Simulation summary

an independent-particle absorption spectrum (r2SCAN, shifted to HSE06's gap) run on Sn2OF2 (C2/m) finished: double refraction for 589 nm light = 0.211, index of refraction n for 589 nm light = 2.15, calculated absorption onset relative to the band gap = 0.12 eV
an independent-particle absorption spectrum (r2SCAN+rVV10, shifted to HSE06's gap) run on NaCaTaS4 (Pnma, no. 62) finished: double refraction for 589 nm light = 0.092, index of refraction n for 589 nm light = 2.28, calculated absorption onset relative to the band gap = 0.08 eV
an independent-particle absorption spectrum (r2SCAN+rVV10, shifted to HSE06's gap) run on Cs2Te3 (Cmc21) finished: double refraction for 589 nm light = 1.443, index of refraction n for 589 nm light = 3.30, calculated absorption onset relative to the band gap = 0.10 eV
an independent-particle absorption spectrum (r2SCAN+rVV10, shifted to HSE06's gap) run on LiBaSb (P6_3/mmc, no. 194) finished: double refraction for 589 nm light = 0.309, index of refraction n for 589 nm light = 3.94, calculated absorption onset relative to the band gap = 0.23 eV